* Mn-Fe-Co-Pd compound MnFeCo₃Pd₃ (space group R3̄m): WC magnetic moment 1.53 μB per atom